Computed values

lutetium monotelluride (LuTe) in P-6m2, #187, same cell size and shape as ZrTe | DFT (LDA) | lowest ω_opt(Γ) (< 0 if imaginary) 172.2 1/cm
K4Pd2TeSe3 in Cm, #8 | DFT-r2SCAN | harmonic average of the effective mass of holes over crystal directions 1.788 m0 | maximum zone-centre vibrational frequency of the computational cell 221.1 1/cm | alloy formation enthalpy from the Immm parent compounds K2PdSe2 and K2PdTe2 10.75 meV/atom
SrPt3Sn2 in P6/mmm, #191 | DFT-PBEsol | lowest ω_opt(Γ) (< 0 if imaginary) -39.53 1/cm
Zn2SiO4-III in Pnma, +1% biaxial strain in the (010) plane | DFT-PBEsol | lowest ω_opt(Γ) (< 0 if imaginary) 66.38 1/cm | ⟨ε_∞⟩ 3.227 | orientationally averaged refractive index in the long-wavelength limit 1.796; vs experiment: unstrained Zn2SiO4 (willemite): refractive index = 1.691 (natural mineral)
rutile-type ruthenium(IV) oxide, -0.75% isotropic strain within the (001) plane | DFT-HSE06 | lowest ω_opt(Γ) (< 0 if imaginary) 201.1 1/cm
Ca3Al4Ga2 in P-62m, #189 | MACE-MPA-0 (machine-learned potential) (remark: without LO-TO splitting) | highest-frequency Γ mode without LO–TO splitting 239 1/cm
SiGe in P-4m2, +2% uniaxial strain along [100] | HSE12s | theoretical E_g 0.8 eV; vs experiment: Si0.5Ge0.5 (alloy, amorphous): optical gap = 1.45 eV (film, hydrogenated a-Si,Ge:H, about 50 at.% Ge, glow discharge, Tauc plot)
In2TeS4 in C2/m, #12, -2.25% biaxial (001) strain at constant perpendicular cell length | RS-DDH | theoretical E_g 1.9 eV
Ba2O2Te in C2/m, #12 | MS-PBEl | harmonic average of the effective mass of holes over crystal directions 0.679 m0
Cd4S3Te in Pm, #6 | DFT-HSE06 | theoretical E_g 1.2 eV
β-Si3N4 in P63/m, -1.5% uniaxial strain along [11-20] | DFT (LDA) | elastic strain energy 2.261 meV/atom | applied uniaxial stress (σ > 0 for tension) -4.662 GPa
Ti2FeIr2PdAl2 in P-4m2, #115, +2% biaxial (001) strain at constant perpendicular cell length | AM05 | magnetization M 0.1 Bohr magnetons per atom
Cu2CdZrS2Se2 in Fmm2, #42 | DFT-PBEsol (remark: without LO-TO splitting) | highest-frequency Γ mode without LO–TO splitting 358 1/cm
ZnSiSb2 in I-42d, #122, +1% isotropic strain within the (100) plane | DFT-PBEsol | lowest ω_opt(Γ) (< 0 if imaginary) 53.70 1/cm
BaZnTe2O7 in Ama2 | DFT-PBEsol | lowest ω_opt(Γ) (< 0 if imaginary) 56.72 1/cm
K2PdH6 in Fm-3m, #225 | M11-L | theoretical E_g 3.3 eV
Zr5Pt3 in P-4m2, #115 | rev-vdW-DF2 | near-Fermi-level density of states (DOS, window half-width ≈ 0.2 eV) 0.754 states/eV per atom
SnGe5S2Te4 in Cm, #8 | DFT-HSE06 | theoretical E_g 0.7 eV
Sr2Li2HfSe5 in C2/m, #12 | WC | theoretical E_g 0.5 eV
Au2GeS3 in Cc | SevenNet-0 (machine-learned potential) (remark: doubtful: it relaxed to a cell whose proportions differ from the given one's by over 8%) | formation energy -0.1 eV atom⁻¹
CdZn5S4Se2 in P3m1, #156, +3.38% [11-20]/[1-100] shear strain | r²SCAN+D4 | elastic strain energy 2.175 meV/atom | shear stress 0.972 GPa
GeSi3 in R-3, #148 | DFT-PBEsol | V/N 19 A^3/atom
Be3ZnSeTe3 in Pm, #6, -1% isotropic strain within the (100) plane | GFN1-xTB (tight binding) | V/N 22 A^3/atom
RbTlAu2I4 in I222, #23 | DFT-r2SCAN | harmonic average of the effective mass of holes over crystal directions 1.788 m0